DFT results

## beryllium vanadium oxide (BeV₂O₆) (space group No. 21)
GGA-PBE results
remark: without LO-TO splitting
highest phonon wavenumber at q = 0 (without LO–TO splitting): 1010 cm⁻¹